DFT results

Crystal	Space group	Theory	Remark	n-type pinning energy below the conduction band minimum [eV]
Sr2GeSe4	Ama2	r2SCAN+rVV10 with HSE06 band edges	-	0.79
TeO2	Fdd2	r2SCAN with HSE06 band edges	-	1.50
V₂Te₂O₉	P2₁/c	r2SCAN with HSE06 band edges	only lower bounds	0.17
Cd₃SiO₅	P4/nmm	r2SCAN with HSE06 band edges	-	-1.02
wadeite (K₂ZrSi₃O₉)	-	r2SCAN with HSE06 band edges	-	0.88
perovskite YScO₃	-	r2SCAN with HSE06 band edges	-	0.69
Rb₂Hg₂SnTe₄	C2/m	r2SCAN+rVV10 with HSE06 band edges	-	0.36
AlSb	-	r2SCAN+rVV10 with HSE06 band edges	-	0.00